Computed values

TiCuGdLaO6 in P-1, #2 by derived from displacements and Berry phases for the dielectric response (r2SCAN+U) → mean polar phonon frequency 169 cm⁻¹
Ru2Sr2O7 in Cmc21, #36 by derived from displacements and Berry phases for the dielectric response (r2SCAN) → mean polar phonon frequency 64 cm⁻¹
rambergite (MnS) by derived from displacements and Berry phases for the dielectric response (r2SCAN+rVV10) → mean polar phonon frequency 290 cm⁻¹
SrRu2O6 in P-31m by derived from displacements and Berry phases for the dielectric response (r2SCAN) → mean polar phonon frequency 220 cm⁻¹
Gd3ScO6 in P21/c by derived from displacements and Berry phases for the dielectric response (r2SCAN) → mean polar phonon frequency 71 cm⁻¹
TiCuGd2O6 in P21/m, #11 by derived from displacements and Berry phases for the dielectric response (r2SCAN) → mean polar phonon frequency 144 cm⁻¹
TiV2O6 in Pmn21 by derived from displacements and Berry phases for the dielectric response (r2SCAN+U) → mean polar phonon frequency 250 cm⁻¹